DFT results

compound; space group; system; functional; remark; energy change ΔE on forming the pair from isolated defects [eV]
monoclinic ordered Hf1.75Ti0.25Ir; Cm; large pair separation; r2SCAN; doubtful: the cells may differ in a second way, such as a distortion that only some of them made, so their differences needn't come from the stated change; -0.325
orthorhombic LaTi7Ni4; Imm2; large pair separation; HSE06; doubtful: it includes the strain energy of another functional's geometry; -1.136
Na6Ca3Ge3Se2Br16; P1; close pair; LDA; doubtful: it includes the strain energy of another functional's geometry; -0.890
orthorhombic Be7FeCu8; Cmmm; middle dopant–dopant configuration; SOGGA; doubtful; -0.029
tetragonal Ni11AsSi4; P4/mmm; middle dopant–dopant configuration; OFR2; doubtful: it includes the strain energy of another functional's geometry; 0.217
trigonal Ta9MoNb2C6; P3m1; large pair separation; HISS; doubtful: it includes the strain energy of another functional's geometry; 0.032
monoclinic Ca2In4O7N; Cm; closely spaced dopants; SOGGA11; doubtful: it includes the strain energy of another functional's geometry; -1.532
monoclinic NiSb7Te6; C2/m; closely spaced dopants; LDA+U; doubtful: it includes the strain energy of another functional's geometry; -0.403
Ga3Al10Zn2P6As9; P1; close pair; r²SCAN+rVV10; doubtful; -0.002
tetragonal Ta4PdIr11; P4/mmm; middle dopant–dopant configuration; HSE12s; doubtful: it includes the strain energy of another functional's geometry; 0.096
triclinic Ta12MoW5; P-1; closely spaced dopants; OFR2; doubtful: it includes the strain energy of another functional's geometry; 0.001
triclinic Cu10In5B5Se18Br2; P1; middle dopant–dopant configuration; r²SCAN+rVV10; -; -0.744